Computed values

formula, system, method, remark, result
α-cristobalite SiO₂(101) surface with 4.9 NH₂/nm², "band of the antisymmetric Hf-Cl stretch of Cl bonded to Hf (mixed with the symmetric Hf-N stretch of NH2 bonded to Hf and Si; one mode per cell) at the reacting site after the step N-H* + HfCl4 → N-HfCl3* + HCl, cell area 1.6 nm²", PBEsol, one of several forms of this termination; the product may have lower forms, mean length of the stretching bonds 2.406 Å
uncovered (0001) face of ruthenium, "C atom (bonded to 3 H and N; one of 4 alike) of intact adsorbed Mo(NtBu)2(NMe2)2, coverage 0.63 × 10¹⁴ cm⁻²", r2SCAN ΔSCF on r2SCAN+rVV10 geometries, "its lab check passed, but had no case like this; partly dissociated, with a bond stretched by over 18%", "core-level C 1s binding energy (from the Fermi level, calibrated to one measured line) 285.18 eV"
"amorphous mixed oxide of indium, gallium and zinc in the atomic proportions 2:1:3", "O atom (bonded to 1 In, 1 Ga and 2 Zn at 1.84 to 2.22 Å), undefected host, quenched structure no. 6", HSE06 on r2SCAN geometries, such values missed their lab check; a learned potential made the glass, quadrupole coupling C_Q of ¹⁷O -2.56 MHz
Ga vacancy near the interface of SiO₂ on the polar faces of GaN, "GaN (0001̄) N-face against SiO₂, interface 2, 3.9 Å into GaN, site bonded to 4 N", r2SCAN, one site in one model; a metastable level in HSE06; the defect moves or rebonds away from this site; not converged with the cell's size; the same calculation in HSE06 missed its lab check, transition level above valence band of GaN (+2/+1) 0.55 eV